antiperovskite AlEr3C; r2SCAN meta-GGA; bulk modulus 90 GPa
Rb3Cu3As2 (rubidium copper arsenide) (space group R-3m); r²SCAN+rVV10; bulk modulus 27 GPa
BaMg2AgGe (barium magnesium silver germanide) (space group I4mm); r2SCAN meta-GGA; bulk modulus 45 GPa
TiCuZn (space group P-6m2); r2SCAN meta-GGA; bulk modulus 129 GPa